Calculated properties

Q: What does DFT-r2SCAN give for triclinic ordered LaB2O4Br0.5Cl0.5 (P1)?
A: The LaB2O4Cl–LaB2O4Br mixing energy (P-1 endmembers as reference) is 1.287 meV atom⁻¹.